Er4Mg3Si2(012) surface (P2/m) by r²SCAN → surface energy 1.04 J/m²
Y13N15 (P4/nmm) by r²SCAN → energy of formation -1.80 eV per atom
Y4ZrAlSi2 (C2/m), NM calculation by r²SCAN → computed band gap 0.00 eV
Ba4CrTiS8 (Pmc21) by r²SCAN (remark: the magnetic order is undecided) → net moment 0.14 μB per atom